Computed values

* NbRh₂Zn(100) slab (space group I4/mmm), 8.1 Å thick film: optB88-vdW (remark: doubtful: it includes the strain energy of another functional's geometry) surface energy σ 2.35 J m⁻²
* VAlO₃(001) slab (space group P2₁/m), 14.0 Å thick film: r²SCAN (remark: not the ground state) calculated band-gap energy 0.88 eV